Calculated properties

Q: What does HSE03 give for a (11-20)-oriented Ge4SeSnTe4 surface (R3m) (8.4 Å film)?
A: The calculated lowest direct bandgap is 1.188 eV.

Task: estimate the PBE0@PBE result for a (010)-oriented O5Ta2 surface (Cmmm) (13.1 Å film).
Answer: electron affinity (EA) 3.80 eV
In the lab, O5Ta2 (phase not stated) shows an electron affinity of 3.2 eV.

Task: estimate the MACE-MPA-0 (machine-learned potential) result for Al-site Sn in AlInN4Sc2 (Pmm2) (1 in 4).
Answer: substitutional energy 3.15 eV

Task: estimate the RPBE result for CaAgP (P-62m) (remark: doubtful: it includes the strain energy of another functional's geometry).
Answer: ΔHf -0.70 eV per atom

Task: estimate the DFT-LDA result for a neutral O-site vacancy (site 3 of 3) in theta-Al2O3 (30-atom cell, O-rich) (remark: doubtful: it includes the strain energy of another functional's geometry).
Answer: defect formation energy 7.53 eV

Task: estimate the GGA-PBE result for Mg-site Sb in MgPb2S2Se (C2/m) (1 in 5).
Answer: unit-cell edge length a 7.152 Å, lattice parameter b 12.75 Å, lattice constant c 4.038 Å, mean dopant–neighbour distance over the 6 closest atoms 2.836 Å and volumetric strain based on volume per atom 1.450 %

Task: estimate the GGA-PBEsol result for a (100)-oriented Al2GaInN4 surface (I-4) (11.3 Å film).
Answer: electron affinity (EA) 4.46 eV

Q: What does GGA-PBE give for a neutral Mo-site vacancy in MoRu (P-6m2) (under +1.6% of biaxial strain in the (0001) plane, 36-atom cell, Mo-rich) (remark: doubtful: it includes the strain energy of another functional's geometry)?
A: The defect formation energy is 2.24 eV.